HfTi3N4 [Cmmm, no. 65] was studied in r2SCAN meta-GGA, where its interband ε2 (0.5 eV) equals 42, its interband ε2 (0.75 eV) equals 10, its interband ε2 (1 eV) equals 5.1, its interband ε2 (1.25 eV) equals 3.8, its interband ε2 (1.5 eV) equals 2.8 and its interband ε2 (2 eV) equals 2.0.

YHf3Ru4 [R-3m, no. 166] was studied in r2SCAN meta-GGA, where its interband ε2 (3 eV) equals 15 and its interband ε2 (5 eV) equals 13.

YMg3Ni8 [R3m] was studied in r2SCAN meta-GGA, where its interband ε2 (3 eV) equals 9.1 and its interband ε2 (5 eV) equals 6.7.

Within r2SCAN+rVV10, BaRhGe [P4/nmm, no. 129] is found to have an interband ε2 (0.5 eV) of 15, an interband ε2 (0.75 eV) of 22, an interband ε2 (1 eV) of 24, an interband ε2 (1.25 eV) of 23, an interband ε2 (1.5 eV) of 18 and an interband ε2 (2 eV) of 9.1.

Within r2SCAN meta-GGA, Zr2TaC3 [I4/mmm, no. 139] is found to have an interband ε2 (3 eV) of 12 and an interband ε2 (5 eV) of 11.

Within r2SCAN meta-GGA, La2MgP2 [P4/mbm, no. 127] is found to have an interband ε2 (3 eV) of 9.7 and an interband ε2 (5 eV) of 8.6.

LaMgGa6 [Pmm2, no. 25] was studied in r2SCAN meta-GGA, where its interband ε2 (0.5 eV) equals 166, its interband ε2 (0.75 eV) equals 108, its interband ε2 (1 eV) equals 77, its interband ε2 (1.25 eV) equals 53, its interband ε2 (1.5 eV) equals 41 and its interband ε2 (2 eV) equals 29.

Within r2SCAN meta-GGA, Au2Zn5 [C2/c, no. 15] is found to have an interband ε2 (0.5 eV) of 125, an interband ε2 (0.75 eV) of 77, an interband ε2 (1 eV) of 43, an interband ε2 (1.25 eV) of 31, an interband ε2 (1.5 eV) of 22 and an interband ε2 (2 eV) of 13.